First-principles data

reactant complex of the gas-phase ligand exchange Co(acac)2 + BH3 → CoH(acac) + BH2OC(CH3)(CHC(CH3)(O)), quartet; acac: acetylacetonate by ωB97X-D3(BJ) -> B-O distance (bond that the reaction forms) 1.60 Å, B-O Mayer bond order (bond that the reaction forms) 0.46
gaseous BOBr⁺, doublet, cation of: bromooxoboron by ωB97X-D3(BJ) -> B-O distance 1.279 Å, B-Br distance 1.766 Å, Br-B-O angle 180 degrees
second transition state in the aqueous cleavage of the B-O bond of B(OH)2-OSi(OH)3 (a cluster model of borosilicate glass) by acid hydrolysis with H3O⁺, 3 further explicit waters, etchant at 1 mol/L, associative path; at this point: H transfer by B3LYP-D4/C-PCM -> B-O distance (bond to the leaving group) 1.540 Å, magnitude of the imaginary frequency 368 cm-1
intermediate in the aqueous cleavage of the B-O bond of [B(OH)3-OSiH3]⁻ (a cluster model of borosilicate glass) by H3PO4, 3 further explicit waters, etchant at 1 mol/L, dissociative path; at this point: with the bond broken and nothing in its place by B3LYP-D4/C-PCM -> B-O distance (bond to the leaving group) 4.180 Å
aluminum (#225), interstitial-interstitial B–O complex, 108-site supercell by r2SCAN -> B-O distance (in the most stable configuration found) 3.22 Å
second intermediate in the aqueous cleavage of the B-O bond of B(OH)2-OSi(OH)3 (a cluster model of borosilicate glass) by water, 3 further explicit waters, in pure water, associative path; at this point: adduct by B3LYP-D4/C-PCM -> B-O distance (bond to the leaving group) 1.468 Å
first intermediate in the aqueous cleavage of the B-O bond of B(OH)2-OSi(OH)3 (a cluster model of borosilicate glass) by two HF, 3 further explicit waters, etchant at 1 mol/L, its parts already together, associative path; at this point: adduct by B3LYP-D4/C-PCM -> B-O distance (bond to the leaving group) 1.438 Å, B-F distance (new bond) 1.436 Å, angle between the new bond and the bond to the leaving group 112 degrees
gaseous B(OMe)⁺, doublet, cation of: methoxoboron by ωB97X-D3(BJ) -> B-O distance 1.212 Å
second intermediate in the aqueous cleavage of the B-O bond of B(OH)2-OSi(OH)3 (a cluster model of borosilicate glass) by H2SO4, 3 further explicit waters, etchant at 1 mol/L, its parts already together, associative path; at this point: adduct by B3LYP-D4/C-PCM -> B-O distance (bond to the leaving group) 1.539 Å
intermediate in the aqueous cleavage of the B-O bond of [B(OH)3-OSiH3]⁻ (a cluster model of borosilicate glass) by water, 3 further explicit waters, in pure water, dissociative path; at this point: with the bond broken and nothing in its place by B3LYP-D4/C-PCM -> B-O distance (bond to the leaving group) 3.498 Å
gaseous BOF⁺, doublet, cation of: fluorooxoboron by ωB97X-D3(BJ) -> B-O distance 1.316 Å, B-F distance 1.231 Å, F-B-O angle 180 degrees
intermediate complex in the ligand exchange Hf(CH3O)4 + BH3 → HfH(CH3O)3 + BH2OCH3 in the gas phase, singlet, with both the old and the new bonds by ωB97X-D3(BJ) -> B-O distance (bond that the reaction forms) 1.52 Å, B-O Mayer bond order (bond that the reaction forms) 0.78